Computed values

formula & space group & theory & result \\
\hline
K2SnGeF6 & Pm & G0W0@r2SCAN, before the exciton & theoretical E$_g$ (G0W0, no excitonic correction) 6.75 eV \\
Tl$_4$BaSI$_4$ & I4/mmm & HSE06 & theoretical E$_g$ 2.6 eV \\
CaAuAs & I41md & r²SCAN & bulk modulus B$_0$ 69 GPa \\
YScF$_6$ & Fm$\bar{3}$m & PBE0 & theoretical direct band gap 10.16 eV; mass per unit volume 2.79 g cm⁻³ \\
Pb$_2$ScOsO$_6$ & C2/m & r²SCAN & highest magnetic moment on any atom 1.29 μB; J$_s$ 0.00 T; energetic preference for ferromagnetism over the lowest-lying alternative ordering -88 meV per magnetic atom \\
Pt$_2$C$_2$O$_2$Cl$_3$ & P$\bar{1}$ & r2SCAN+D4 & mean atomic volume 20 A^3/atom \\
Ca3FeO5 & Immm & r2SCAN+U & mass per unit volume 3.77 g cm⁻³; decomposition energy ΔE$_d$ (compound minus competing phases) 90 meV per atom; density of states at the Fermi level 0.19 per eV per atom \\
PbMgB2O5 & P-1 & r²SCAN & theoretical E$_g$ 3.1 eV \\